Calculated properties

An ordered monolayer of the alcohol C12H26O (R-OH → RO* + H*, R = dodecyl, H* on a surface anion) on unfunctionalized AlN(10-10) (coverage 3.24 molecules nm⁻², 1 per surface cell) was studied in BEEF-vdW on rev-vdW-DF2 geometries (remark: not checked against measurements), where its average reaction energy per adsorbate (uncoated surface and gas as reference, negative = favourable) equals -3.75 eV.